DFT results

HfZrMo4 (F-43m), Ta substituting for Zr, 1 in 4 by PBEsol → density of states within about 0.4 eV of the Fermi energy 0.589 states/eV per atom
Si4Ge3Sn (Cm) by PBE → density of states within about 0.4 eV of the Fermi energy 0.104 states/eV per atom